The (Ge_Si + V_C) complex in 4H-SiC (4H polytype, charge +1, spin 1/2, on the hexagonal site of Si and the quasi-cubic site of C, about Cs symmetry, nucleus: C with 4 Si at 1.85 to 1.91 Å, 3.74 Å from the atom with the most spin, mean of 2 alike) was studied in HSE06, where its isotropic ¹³C hyperfine coupling a equals 17.4 MHz, its axial ¹³C hyperfine coupling b (A∥ = a + 2b) equals 2.53 MHz, its net spin on the atom (in its Voronoi cell) equals 0.027 electrons, its net s spin on the atom (in its PAW sphere) equals 0.003 electrons and its net p spin on the atom (in its PAW sphere) equals 0.012 electrons.

The point defect Mg_C in diamond (C) (charge +1, spin 3/2, about Td symmetry, nucleus: C with 4 C at 1.54 to 1.55 Å, 2.54 Å from the atom with the most spin, mean of 12 alike) was studied in r2SCAN on HSE06 geometries (remark: in a test radical the isotropic part was over 25% off the all-electron value), where its isotropic ¹³C hyperfine coupling a equals 2.63 MHz and its axial ¹³C hyperfine coupling b (A∥ = a + 2b) equals -0.37 MHz.

Within HSE06, the (C_N + Oᵢ) complex in β-Si₃N₄ (charge +2, spin 1/2, on the N site with 3 Si at a mean 1.73 Å, about C1 symmetry, nucleus: C with 1 O at 1.38 Å, 1 N at 1.46 Å and 1 Si at 1.85 Å, part of the defect and with the most spin) is found to have an isotropic ¹³C hyperfine coupling a of 121 MHz, an axial ¹³C hyperfine coupling b (A∥ = a + 2b) of 77.0 MHz, a net spin on the atom (in its Voronoi cell) of 0.697 electrons, a net s spin on the atom (in its PAW sphere) of 0.030 electrons and a net p spin on the atom (in its PAW sphere) of 0.400 electrons.